Computed values

hexagonal Li4MgAu (space group P6/mmm) by r2SCAN => modulus of rigidity 10 GPa, elastic modulus (E) 28 GPa
ferroelectric orthorhombic HfO2 by r2SCAN => lattice thermal conductivity along the a axis at 300 K from the Boltzmann transport equation with r2SCAN 10.26 W m-1 K-1, lattice thermal conductivity along the b axis at 300 K (BTE, r2SCAN) 10.44 W m-1 K-1, phonon thermal conductivity along the c axis at 300 K from r2SCAN Boltzmann transport calculations 12.35 W m-1 K-1, r2SCAN BTE mean free path Λ50 at 50% thermal conductivity accumulation at 300 K 44.6 nm, isotropic average of the lattice thermal conductivity tensor at 300 K without isotopic disorder (phonon Boltzmann equation, r2SCAN meta-GGA) 11.06 W m-1 K-1, four-phonon contribution to the total scattering rate of heat-carrying phonons at 300 K (BTE, r2SCAN) 2.8 %; vs lab value: HfO2 (monoclinic, P21/c): thermal conductivity 1.67 W/(m K) (311 K); HfO2 (phase not stated): thermal conductivity 1.7 W/(m K) (298 K, typical insulator ceramic, specific gravity 9.0)
orthorhombic CuCdAlTe3 (space group C222_1) by r2SCAN => total magnetic moment per atom 0.00 Bohr magnetons per atom
rhombohedral BiSc(BO3)2 (space group R-3) by HSE06 => computed minimum direct band gap 5.34 eV